Simulation summary

HgInPTe [R3m] (on the lattice of HgInPSe) was studied in PET-MAD-S 1.6 (machine-learned potential), where its lowest optical-branch frequency at the BZ center (negative for an imaginary mode) equals 13.05 1/cm.
TaIr2B4 [Immm] (on the lattice of TaCo2B4) was studied in DFT (PBEsol), where its lowest optical-branch frequency at the BZ center (negative for an imaginary mode) equals 139.0 1/cm.
D022 Pd₃V [I4/mmm] ((001) plane strained biaxially by +1%) was studied in MACE-MPA-0 (machine-learned potential), where its lowest optical-branch frequency at the BZ center (negative for an imaginary mode) equals 108.0 1/cm.
tetragonal BaFr₂Cl₄ [I4/mmm] was studied in HISS, where its lowest optical-branch frequency at the BZ center (negative for an imaginary mode) equals -35.80 1/cm.
monoclinic AgLaSe₂ [P2/m] was studied in PET-OMat-S (machine-learned potential), where its lowest optical-branch frequency at the BZ center (negative for an imaginary mode) equals 50.35 1/cm.
hexagonal CdCuAs [P6₃mc] (using the CuZnAs cell parameters) was studied in r2SCAN meta-GGA, where its lowest optical-branch frequency at the BZ center (negative for an imaginary mode) equals -39.01 1/cm.
Within DFT (PBEsol), CrB-type tungsten monoboride (uniaxially strained by -1.2% along [010]) is found to have a lowest optical-branch frequency at the BZ center (negative for an imaginary mode) of 159.7 1/cm.
Within PET-OMat-S (machine-learned potential), In5AlN3P3 [P3m1] is found to have a lowest optical-branch frequency at the BZ center (negative for an imaginary mode) of 33.58 1/cm.
tetragonal SnHgCs₂Se₄ [I-4] was studied in DFT (PBEsol), where its lowest optical-branch frequency at the BZ center (negative for an imaginary mode) equals 18.07 1/cm.
trigonal NiRu₃Mo₂ [P3m1] (+1.5% shear, axes [11-20] and [1-100]) was studied in PET-OMat-S (machine-learned potential), where its lowest optical-branch frequency at the BZ center (negative for an imaginary mode) equals 65.71 1/cm.
monoclinic WGeSi [C2/c] was studied in PET-OMat-S (machine-learned potential), where its lowest optical-branch frequency at the BZ center (negative for an imaginary mode) equals 117.8 1/cm.
Within GFN1-xTB (tight binding), monoclinic W₂ZrS₅Se [Cm] (under 4.5 GPa) is found to have a lowest optical-branch frequency at the BZ center (negative for an imaginary mode) of 66.51 1/cm.
Sc2YAl2N5 [R3m] (+1.5% biaxial strain in the (0001) plane) was studied in HISS, where its lowest optical-branch frequency at the BZ center (negative for an imaginary mode) equals 116.8 1/cm.
Within r2SCAN meta-GGA, tetragonal AlGaInBAs₄ [I-4] is found to have a lowest optical-branch frequency at the BZ center (negative for an imaginary mode) of 90.81 1/cm, a mean electronic dielectric constant ε∞ of 11.07 and a mean long-wavelength refractive index of 3.328.
cubic TiAl₃ (titanium trialuminide) [Pm-3m] (using the TiRu₃ cell parameters) was studied in r2SCAN meta-GGA, where its lowest optical-branch frequency at the BZ center (negative for an imaginary mode) equals 314.1 1/cm.
Within r2SCAN+D4, RbO2Cl [Cmcm] (+5.4% shear strain between [001] and [100]) is found to have a lowest optical-branch frequency at the BZ center (negative for an imaginary mode) of 21.34 1/cm, a mean electronic dielectric constant ε∞ of 2.487 and a mean long-wavelength refractive index of 1.577.